Computed values

[r2SCAN meta-GGA] Cs3LiF4 [No. 12]: effective mass mn* for electrons 4° away from the a axis = 0.50 m_0, me* perpendicular to that axis = 0.48 m_0
[r2SCAN meta-GGA] Cu3AuZn3 [No. 2]: avg. Bader charge (Cu) = -0.01 e, avg. Bader charge (Au) = -0.80 e, avg. Bader charge (Zn) = 0.28 e
[r2SCAN meta-GGA] Ca3NiAl3Sn2 [No. 189]: N(EF) with SOC = 0.33 per eV per atom
[r2SCAN meta-GGA] HfZn2Ga [No. 123]: N(EF) with SOC = 0.26 per eV per atom